Calculated properties

P incorporated on the N sublattice (site 2 of 2) in monoclinic Hf7TiC6N2 (No. 8) (1-in-4 replacement) was studied in OFR2, where its density of states N(E) averaged over approximately EF ± 0.4 eV equals 0.152 states/eV per atom.

The (001) surface of InAs (P42/mnm) (10.8 Å film) was studied in HSE, where its average nearest-neighbor distance ⟨dNN⟩ equals 2.606 Å, its film thickness t from the outermost nuclear positions equals 9.083 Å and its shortest interatomic contact equals 2.576 Å.